DFT results

Formula	Symmetry	Theory	net spin moment [Bohr magnetons per atom]
TlZrF<sub>5</sub>	P2<sub>1</sub>/c, No. 14	DFT (r2SCAN)	0.00
LaMgIrSn2	P4/nmm	DFT (r2SCAN)	0.00
Li3AgCl4	P-43m	DFT (r2SCAN)	0.00
AcPt<sub>3</sub>Ge<sub>2</sub>	P6/mmm, No. 191	DFT-PBE	0.00